Simulation summary

With LDA on rescaled PBEsol geometries, we obtain for the step edge parallel to [3$\bar{3}$1] between (110) terraces of MoSi$_2$ (molybdenum disilicide) (C11b structure, unreconstructed, one layer high) (remark: the same calculation in r2SCAN+rVV10 missed its lab check; not converged with the slab's thickness or the k-mesh) an edge energy per length divided by that of the step parallel to [1$\bar{1}$0] of 4.14.